DFT results

## ordered K<sub>0.5</sub>Na<sub>0.5</sub>TaO<sub>3</sub> in Fm-3m, #225
DFT (PBEsol) results
Voigt–Reuss–Hill shear modulus: 123.0 GPa
E<sub>VRH</sub>: 307.6 GPa
stiffness matrix element C11: 464.7 GPa
stiffness matrix element C12: 76.06 GPa
stiffness matrix element C44: 89.74 GPa

## PdBaO<sub>3</sub> in P6<sub>3</sub>mc, #186
DFT (PBEsol) results
Voigt–Reuss–Hill shear modulus: 28.13 GPa
E<sub>VRH</sub>: 74.47 GPa
stiffness matrix element C11: 120.6 GPa
stiffness matrix element C12: 43.53 GPa
stiffness matrix element C13: 28.83 GPa

## BiY<sub>2</sub>SbTe<sub>6</sub> in Pm, #6
DFT (PBEsol) results
Voigt–Reuss–Hill shear modulus: 17.90 GPa
E<sub>VRH</sub>: 47.40 GPa
ν<sub>H</sub>: 0.324
aggregate compressional wave velocity V<sub>P</sub>: 3.195 km s⁻¹
polycrystalline shear wave velocity: 1.631 km s⁻¹

## Cu2HgBr2ClI in P1
GFN1-xTB (tight binding) results
Voigt–Reuss–Hill shear modulus: 8.51 GPa
E<sub>VRH</sub>: 22.17 GPa
highest Γ-point phonon frequency of the simulation cell: 241.6 1/cm
energy of mixing ΔE<sub>mix</sub> (reference states: Cu<sub>2</sub>HgBr<sub>3</sub>I and Cu<sub>2</sub>HgCl<sub>3</sub>I, both in space group P1): -1.977 meV per atom
ν<sub>H</sub>: 0.302
aggregate compressional wave velocity V<sub>P</sub>: 2.386 km s⁻¹

## Ta2TiN3 in Cm
PET-OMAD-S (machine-learned potential) results
Voigt–Reuss–Hill shear modulus: 199.3 GPa
E<sub>VRH</sub>: 487.6 GPa
ν<sub>H</sub>: 0.223
aggregate compressional wave velocity V<sub>P</sub>: 6.772 km s⁻¹
polycrystalline shear wave velocity: 4.042 km s⁻¹
Debye temperature derived from elastic moduli: 613.1 K

## ordered HgS<sub>0.5</sub>Se<sub>0.25</sub>Te<sub>0.25</sub> in P3m1, #156
DFT (PBEsol) results
Voigt–Reuss–Hill shear modulus: 13.94 GPa
E<sub>VRH</sub>: 38.33 GPa
stiffness matrix element C11: 70.26 GPa
stiffness matrix element C12: 44.50 GPa
stiffness matrix element C13: 36.29 GPa
stiffness matrix element C33: 84.01 GPa

## SrNi3Si2 in P6/mmm
SevenNet-0 (machine-learned potential) results
Voigt–Reuss–Hill shear modulus: 47.38 GPa
E<sub>VRH</sub>: 123.6 GPa
stiffness matrix element C11: 155.7 GPa
stiffness matrix element C12: 69.82 GPa
stiffness matrix element C13: 79.75 GPa
stiffness matrix element C33: 185.5 GPa

## Mg4SnTe5 in I4/mmm
MACE-MPA-0 (machine-learned potential) results
Voigt–Reuss–Hill shear modulus: 23.57 GPa
E<sub>VRH</sub>: 58.94 GPa
stiffness matrix element C11: 69.94 GPa
stiffness matrix element C12: 26.66 GPa
stiffness matrix element C13: 21.44 GPa
stiffness matrix element C33: 74.79 GPa

## PtV<sub>3</sub>N in Pmmm, #47
MACE-MPA-0 (machine-learned potential) results
Voigt–Reuss–Hill shear modulus: 67.57 GPa
E<sub>VRH</sub>: 181.6 GPa
ν<sub>H</sub>: 0.344
aggregate compressional wave velocity V<sub>P</sub>: 5.374 km s⁻¹
polycrystalline shear wave velocity: 2.620 km s⁻¹
Debye temperature derived from elastic moduli: 380.5 K

## Ta3Ti3N4 in P4mm
PET-OMat-S (machine-learned potential) results
Voigt–Reuss–Hill shear modulus: 104.9 GPa
E<sub>VRH</sub>: 274.3 GPa
stiffness matrix element C11: 409.2 GPa
stiffness matrix element C12: 207.9 GPa
stiffness matrix element C13: 165.4 GPa
stiffness matrix element C33: 291.5 GPa

## GeSi<sub>6</sub>C<sub>7</sub> in I-4m2, #119
PET-OMAD-S (machine-learned potential) results
Voigt–Reuss–Hill shear modulus: 167.0 GPa
E<sub>VRH</sub>: 395.2 GPa
stiffness matrix element C11: 464.2 GPa
stiffness matrix element C12: 29.91 GPa
stiffness matrix element C13: 131.0 GPa
stiffness matrix element C33: 358.9 GPa

## ordered MgAl<sub>2.5</sub>In<sub>0.5</sub> in C222, #21
PET-OMat-S (machine-learned potential) results
Voigt–Reuss–Hill shear modulus: 23.02 GPa
E<sub>VRH</sub>: 60.85 GPa
highest Γ-point phonon frequency of the simulation cell: 291.6 1/cm
ν<sub>H</sub>: 0.322
aggregate compressional wave velocity V<sub>P</sub>: 5.196 km s⁻¹
polycrystalline shear wave velocity: 2.664 km s⁻¹